1. CH4/h-BN (single molecule, free-standing monolayer, vacancy of one N and its three neighbours, 6 rim atoms replaced by O): r2SCAN+rVV10 ZPE corr. at the pass-through TS vs. free gas 0.158 eV